Calculated properties

formula; space group; case; theory; calculated electronic band gap [eV]
Fe2Pd3Pt2Ni; Amm2; -4.5% uniaxial strain along [010]; DFT (PBEsol); 0.0